We ran DFT (PBEsol) on Ga diffusing along the (11-21)[1-100] STGB of hcp Ru (remark: the same calculation in r2SCAN missed its lab check) and found that its diffusion barrier of the Ga_RuV_Ru pair along [1-100] is 1.47 eV and its diffusion barrier of the Ga_RuV_Ru pair along [11-2-6] is 1.54 eV.